Simulation summary

[scalar-relativistic ωB97M-V] Zn + Y system (two neutral atoms in free space), lowest electronic state found, relative to the separate atoms (remark: not checked against measurements): interaction energy (0.6 Å apart) = 1042.9 eV, interaction energy (0.7 Å apart) = 571.0 eV, interaction energy (0.8 Å apart) = 330.5 eV, interaction energy (0.9 Å apart) = 202.4 eV, interaction energy (1 Å apart) = 129.2 eV, interaction energy (1.1 Å apart) = 84.66 eV
[B2GP-PLYP-D3(BJ)//ωB97X-D3(BJ)] gas-phase dissociative ionization e⁻ + Ta(NEt)I3 → Ta(NEt)I2 + I⁺ + 2 e⁻ (remark: not checked against measurements; includes a large, rough spin-orbit shift): thermochemical threshold energy at 0 K = 14.03 eV
[r²SCAN-D4//ωB97X-D3(BJ)] gas-phase dissociative electron attachment e⁻ + TaF4(OSiMe3) → TaF3(OSiMe3) + F⁻ (remark: not checked against measurements): thermochemical threshold energy at 0 K = 2.92 eV
[LAK + Boltzmann transport with a constant relaxation time] BaRu3Sn6 [Cmcm], r2SCAN structure, axes c < a < b (remark: the same calculation in r2SCAN missed its lab check on Hall coefficients for a constant mean free path; so anisotropic that a polycrystal's value can lie far from the mean): ordinary weak-field Hall coefficient at 295 K (negative if electron-like) (field along a) = -20.7 ×10⁻¹⁰ m³/C, ordinary weak-field Hall coefficient at 295 K (negative if electron-like) (field along b) = 9.44 ×10⁻¹⁰ m³/C, ordinary weak-field Hall coefficient at 295 K (negative if electron-like) (field along c) = 28.0 ×10⁻¹⁰ m³/C, ordinary weak-field Hall coefficient at 295 K (negative if electron-like) (averaged over directions) = 5.60 ×10⁻¹⁰ m³/C
[PBEsol ΔSCF on r²SCAN geometries] Ru(0001)/amorphous SiO2/Ru(0001) with an excess of 1.1 O atoms nm⁻², Si atom (bonded to 4 O at 1.61 to 1.65 Å; 2.7 Å into the amorphous SiO2 from the electrode's outer plane) in a stack (remark: atoms' shifts narrowly missed their lab check; one small model of the interface; the shift's zero is unsure by a few tenths of an eV; the frozen core made Si's shifts 12% too large in test molecules): core-level Si 2p binding-energy shift (relative to the mean line 3 to 5.5 Å from the metal in the amorphous SiO2) = -1.47 eV, initial-state part of the Si 2p shift (relative to the mean line 3 to 5.5 Å from the metal in the amorphous SiO2) = -0.59 eV, final-state (screening) part of the Si 2p shift (relative to the mean line 3 to 5.5 Å from the metal in the amorphous SiO2) = -0.88 eV
[optB88-vdW//r²SCAN+rVV10] amorphous SiO2 with 4.1×10¹⁴ OH/cm², tetrakis(dimethylamido)hafnium adsorbed on a full inhibitor layer of butanoic acid (bound by nPrCOOH + OH* → C4H7O2* + H2O; 3.4 per nm²), less one molecule per cell,, 1.45 nm² cell (remark: not checked against measurements; one patch of a glass that a learned potential made; the slab has a lower form): molecular adsorption energy (negative if bound) = -1.28 eV
[r2SCAN] additional O atom in a-Ir45Ta55, in one cell, at the most stable site, with nearby atoms Ta 2.10, Ta 2.12, Ta 2.12, Ta 2.29, Ta 2.34 Å away (remark: a learned potential made the glass): Bader charge of O = -1.33 e, rough partial volume of O = 2.9 Å³, largest displacement of a host atom (one of Ir) = 0.22 Å
[r²SCAN+rVV10] monolayer SnTe in the SnS structure, at +2% biaxial strain, relaxed from a polar start (remark: not checked against measurements): 2D stress along the armchair axis (positive if tensile) = 0.67 N/m, 2D stress along the zigzag axis (positive if tensile) = 1.09 N/m
[r2SCAN] non-crystalline InGaZnO4, O atom (bonded to 1 In and 2 Ga; 2.70 Å from the defect) at an O vacancy holding two H (charge 0; as two H on metals; the missing O was bonded to 1 In, 1 Ga and 1 Zn; nearest metals Ga at 1.9 Å, Zn at 2.3 Å, In at 2.5 Å, Ga at 2.8 Å and Ga at 3.1 Å) (remark: such values missed their lab check; a learned potential made the glass; includes a lasting rearrangement of the glass): quadrupole coupling C_Q of ¹⁷O = 5.15 MHz, field-gradient asymmetry η = 0.09
[HSE06 on r²SCAN geometries] amorphous indium gallium zinc oxide with an atomic ratio of In:Ga:Zn = 2:1:1, O atom (bonded to 2 In and 1 Ga; 3.40 Å from the defect) at an O vacancy (charge +2; the missing O was bonded to 2 In and 1 Zn; nearest metals In at 2.5 Å, In at 2.5 Å, Zn at 2.6 Å, Ga at 2.7 Å and Ga at 3.4 Å) (remark: such values missed their lab check; a learned potential made the glass): quadrupole coupling C_Q of ¹⁷O = 5.76 MHz
[ωB97M-V//PBE0-D3(BJ)] gas-phase reaction Ni(Me-amd)2 → Ni(Me-amd)(CH3) + CH3NCNCH3, Me-amd: N,N'-dimethylacetamidinate (remark: this method missed its lab check on main-group barriers; the saddle lies below the separated products; a bond opens before this saddle, over an unknown barrier; the products need a change of spin): activation enthalpy at 298 K (one step) = 227.5 kJ/mol
[r2SCAN] S substituting for Al at the coincidence interface of Al-terminated θ-CuAl2(001) with TiN(001), one solute atom per 0.72 nm², matched at 1:4 surface cells, rotated by 0°, TiN strained by 0.3% and 0.3% (remark: this method missed its lab check; an idealized interface, with no sites tried inside the TiN): Rice-Wang change in the work of separation per solute atom (negative if embrittling) (solute on the TiN fracture surface) = -0.18 eV, change in the work of separation per area (solute on the TiN fracture surface) = -0.04 J/m²
[transition-state theory on optB88-vdW//r²SCAN+rVV10] clean TiN(100) surface, reaction [C5H7O2]* + Mo(C6H6)2 → [C5H7O2]Mo(C6H6)* + C6H6 at a full inhibitor layer of acetylacetone (enol) (bound by Hacac → C5H7O2* + ½ H2; 3.4 per nm²), less one molecule per cell,, 1.78 nm² cell, gas at 10 Pa (remark: not checked against measurements; with estimated vibrations): Arrhenius activation energy of desorption of the gaseous product (250 °C) = 0.44 eV, log10 of the rate constant of desorption of the gaseous product in s⁻¹ (250 °C) = 11.6
[harmonic transition-state theory on optB88-vdW//rev-vdW-DF2] HF* + O* -> OH* + F* step on the Rh(111) slab (remark: the same calculation in rev-vdW-DF2 missed its lab check on barriers): log10 of the backward rate constant in s⁻¹ (300 °C, per site at unit coverages) = 13.1
[harmonic transition-state theory on r²SCAN+rVV10//rev-vdW-DF2] MoOF4(ads) → MoF4(ads) + O(ads) on the Mo(110) surface (remark: the same calculation in rev-vdW-DF2 missed its lab check on barriers; the barrier may be too low, as DFT didn't follow the whole path; it probably has a faster way to split): log10 of the forward rate constant in s⁻¹ (200 °C) = 11.4, log10 of the forward rate constant in s⁻¹ (300 °C) = 11.6, log10 of the forward rate constant in s⁻¹ (400 °C) = 11.8, log10 of the backward rate constant in s⁻¹ (300 °C, per site at unit coverages) = 2.7, log10 of the reaction probability per collision from the gas (300 °C) = 0.0
[HISS] monoclinic ZrO2 [P2_1/c], rhenium incorporated on the zirconium sublattice (Re_Zr), net spin 1 μB at charge -4 and 0 μB at charge -5 (remark: one charge is never the lowest (negative U); an unsure charge correction; this method missed its lab check): transition level above valence band (-4/-5) = 5.66 eV, transition level below conduction band (-4/-5) = 0.48 eV
[PBEsol] Cl substituting for Si at the coincidence interface of Si-terminated CoSi2(111) with N-terminated wurtzite AlN(000-1), one solute atom per 1.10 nm², matched at 9:13 surface cells, rotated by 13.9°, AlN strained by 0.7% and 0.7% (remark: not checked against measurements; an idealized interface, with no sites tried inside the AlN): segregation energy from a substitutional site in bulk CoSi2 (negative if bound) (most stable site) = -1.34 eV
[rev-vdW-DF2//r²SCAN+rVV10] amorphous HfO2 with 6.7 OH per nm², reaction Ru(EtCp)2 → Ru(EtCp)* + EtCp* (Ru(EtCp)2 = bis(ethylcyclopentadienyl)ruthenium), 1.19 nm² cell (remark: not checked against measurements; one patch of a glass that a learned potential made): reaction energy (from the separated reactants to the adsorbed products) = 1.91 eV
[B3LYP-D4/C-PCM] cleavage of the Si–Si bond in the Si cluster model Si(SiH3)(OH)2-SiH3 by HF in water, 3 further explicit waters, etchant at 1 mol/L, associative path (remark: this method missed its lab check): Gibbs energy rise at 25 °C (between the two points that set ωB97M-V's barrier) = 89.1 kJ/mol
[DD-PBE0 on HSE06 geometries] rutile SnO2 [P4_2/mnm], vacancy-vacancy pair (V_Sn–V_O), charge -1, spin 1/2, about C1 symmetry, nucleus: Sn with 6 O at 2.02 to 2.08 Å, 3.93 Å from the atom with the most spin: net spin on the atom (in its Voronoi cell) = 0.000 electrons
[rev-vdW-DF2] Ni/Si-terminated NiSi(010) with one Si atom in the outermost plane replaced by O, axes b < a < c, O relaxes off the site (remark: a host atom moved far off its site): height of O above the clean surface's top atoms = -0.02 Å, displacement of O from the lattice site = 2.22 Å, distance from O to the nearest Si = 1.68 Å, distance from O to the nearest Ni = 1.93 Å, Bader charge of O = -1.32 e, largest displacement of a host atom = 1.28 Å
[scalar-relativistic PBE0] Ag + Bi system (two neutral atoms in free space), lowest electronic state found, classical scattering by the repulsive part of the potential, by centre-of-mass energy (remark: not checked against measurements): momentum-transfer cross section (at 100 eV) = 5.84 Å², momentum-transfer cross section (at 300 eV) = 3.87 Å², momentum-transfer cross section (at 1000 eV) = 2.23 Å², momentum-transfer cross section (at 3000 eV) = 1.25 Å²
[HSE06//r²SCAN+rVV10] initially clean (0001) facet of α-phase Al2O3 with HCl adsorbed to a surface density of 7.3 × 10¹⁴ molecules/cm², 1.37 nm² cell (remark: a rebuilt layer, which a real surface needn't reach): highest occupied level of the slab's upper half (relative to vacuum) = -8.96 eV, lowest unoccupied level of the slab's upper half (relative to vacuum) = -2.39 eV
[rev-vdW-DF2//r²SCAN+rVV10] bare W(110) surface, tetrakis(dimethylamido)hafnium adsorbed on a full inhibitor layer of butanethiol (bound by BuSH → C4H9* + S* + ½ H2; 2.7 per nm²), 1.48 nm² cell (remark: not checked against measurements): molecular adsorption energy (negative if bound) = -0.77 eV
[PBEsol on HSE06 geometries] beta-Si3N4, oxygen-aluminum pair (O_i–Al_Si), charge 0, spin 1/2, about C1 symmetry, nucleus: Si with 4 N at 1.73 to 1.74 Å, 3.29 Å from the atom with the most spin: net spin on the atom (in its Voronoi cell) = 0.007 electrons
[rev-vdW-DF2] Ti(cyclo[CCHCHCHCHCH])(C6H6) adsorbed on Si-terminated C49-TiSi2(021) (axes a < c < b) (remark: this method missed its lab check): formation energy (against Ti(s), CH4(g) and H2(g)) = 10.73 eV
[r²SCAN+rVV10] otherwise Cl-covered Si(001)-2×1, reaction NH3(g) → NH2* + H* (dissociative adsorption) at the two atoms of one dimer (bare Si and bare Si), 2.36 nm² cell (remark: its k-points omit Γ, so the gap may be too wide): highest occupied level of the slab (before the step, relative to vacuum) = -6.06 eV, lowest unoccupied level of the slab (before the step, relative to vacuum) = -4.90 eV
[HSE06 on r²SCAN+rVV10 geometries] GaN in the flat-layer P6_3/mmc-type hexagonal structure (planarity imposed), 45.8% of cation sites occupied by Sc, stress-free, one quasi-random Ga26Sc22N48 cell (remark: not checked against measurements): energy relative to the wurtzite phase = 117.5 meV per formula unit
[rev-vdW-DF2] reaction Ru(Me-amd)* → Ru(CH3NC(CH3)NCH2)* + H* on Ru(0001), Me-amd: N,N'-dimethylacetamidinate: C-H distance in the transition state (breaking bond) = 1.48 Å, magnitude of the transition state's imaginary frequency (rigid slab) = 887 cm-1, net Bader charge on the adsorbate in the transition state = -0.54 e, zero-point correction to the forward barrier = -0.19 eV
[ωB97M-V without VV10//ωB97X-D3(BJ)] gaseous SnHMe2, name: hydridodimethyltin (remark: not checked against measurements): mean static electronic polarizability = 10.9 Å³
[r2SCAN] Ni substitution for Si at the Σ11 (113)[1-10] symmetric tilt GB in fluorite CoSi2, substituting for Si 1.5 Å from the boundary plane, one solute atom per 0.94 nm² (remark: not checked against measurements): segregation energy from a substitutional site in bulk CoSi2 (negative if bound) = -0.90 eV
[HSE06 ΔSCF] SiO2/Si0.5Ge0.5(001) with the substrate at its relaxed lattice constant, Si atom (bonded to 1 O at 1.67 Å, 2 Ge at 2.39 to 2.43 Å and 1 Si at 2.43 Å; 1.3 Å into the Si0.5Ge0.5 from the interface) in a stack (remark: atoms' shifts narrowly missed their lab check; one small model of the interface; the alloy is an ordered stand-in; the frozen core made Si's shifts 12% too large in test molecules): core-level Si 2p binding-energy shift (relative to the mean line inside the Si0.5Ge0.5) = 0.87 eV